First-principles data

Task: estimate the r2SCAN+rVV10 result for the reaction MoO2Cl* → MoO2* + Cl* (further dissociation; following MoO2Cl2 → MoO2Cl* + Cl*; the grafted Mo is bonded to one N and one Ta of the surface) on bare cubic TaN(100), distorted (1.54 nm² slab cell) (remark: its electronic state is in doubt; other bonds change too; the ideal slab's distortion is peculiar to this cell; the saddle covers only a later part of the step; the saddle may be that of another motion; the starting surface has a lower form).
Answer: d(Mo–Cl) at the TS (bond cleaved) 3.50 Å and lower bound on the imaginary mode frequency at the first-order saddle point 46 1/cm